CaAg6Ge2 in P4/mmm
functional: DFT (r2SCAN)
absolute value of the nuclear quadrupole coupling constant of germanium: 26.0 MHz
highest-frequency Ge NQR line: 4.34 MHz

Ni12Sn3Ge in P4/mmm
functional: DFT (r2SCAN)
saturation magnetization: 0.032 T
spin polarization ratio at the Fermi level: -48 %